YFe₂Co₃ in P6/mmm, double counting: fixed, kelvin: 1200 / PBEsol+DMFT at 1200 K with a fixed double counting, paramagnetic / gap in the paramagnetic DMFT spectral function: 0.0 eV / DMFT mass enhancement: 2.6 / linear specific-heat coefficient γ (DMFT, per f.u.): 123.6 mJ/(mol K²) / max. long-lived local moment mz (DMFT, PM phase): 2.0 μB / largest DMFT instantaneous on-site magnetic moment (z component): 2.40 μB
FeB₂O₄ in I4̄2d / r2SCAN+U / bulk elastic modulus: 178 GPa
TiVAs₂ in P3̄m1 / DFT (r2SCAN) / total magnetic moment per atom: 0.0 μB/atom
TlLuS₂ in P3̄m1 / hybrid DFT (HSE06) / volume per atom: 26 Å3/atom
KTlPb₂S₃ in P2₁/m / a learned potential, which relaxed it where DFT didn't / volume from machine-learning force field relaxation without DFT refinement: 28.21 Å3/atom / ML-potential formation energy at its own relaxed geometry: -0.612 eV/atom / energy above hull after MLIP-only relaxation: 28 meV atom⁻¹
half-Heusler TiRhSn / DFT (PBE) / total magnetic moment per atom: 0.2 μB/atom
rhombohedral TmOF / hybrid DFT (HSE06) (remark: 4f levels left out) / calculated Eg: 7.0 eV
ordered Na₀.₅Li₁.₅CuN in Pmm2 / hybrid DFT (HSE06) / formation energy per atom: -0.2 eV/atom